DFT results

| Formula | Space group | Functional | Remark | Result |
|---|---|---|---|---|
| Ba4Ca5 | I4/mmm | r2SCAN | - | electronic density of states near the Fermi level (within about 0.4 eV) 1.445 states/eV per atom |
| K2NaBi | P63/mmc | MS0 | doubtful: the gap is so narrow that the bands may be inverted | hole effective mass (harmonic mean over directions) 0.573 m₀ |